1. CsNaPuO3 (P21/m, no. 11): r²SCAN magnetisation 0.39 T
2. LaUO2(CN2) (Cm, no. 8): HSE06 computed band gap 1.5 eV
3. Ca2Au9Bi (R-3m, no. 166): r²SCAN mean Bader charge (Ca) 1.46 e, mean Bader charge (Au) -0.36 e, mean Bader charge (Bi) 0.35 e
4. V2MoS6 (C2/m, no. 12): r2SCAN+rVV10 states at the Fermi level 0.27 per eV per atom
5. YHf2Ru3 (P4/mmm, no. 123): r²SCAN computed band gap 0.0 eV
6. Sr4Zn3Ga (Pmm2, no. 25): r²SCAN elastic constant (C11) 62.9 GPa, elastic constant (C12) 17.2 GPa, elastic constant (C13) 16.2 GPa, elastic constant (C22) 41.8 GPa, elastic constant (C23) 25.2 GPa, elastic constant (C33) 37.0 GPa
7. Rb3Ce3ThSe8 (R-3m, no. 166): r2SCAN+rVV10 magnetisation 0.022 T
8. BaCm2F8 (C2/m): r²SCAN electrons per atom (filled shells, Ba 5p) 5.9, band centre from the valence band top (filled shells, Ba 5p) -10.65 eV, electrons per atom (filled shells, Cm 6d) 0.9, band centre from the valence band top (filled shells, Cm 6d) -4.24 eV, electrons per atom (filled shells, Cm 5f) 7.1, band centre from the valence band top (filled shells, Cm 5f) -0.35 eV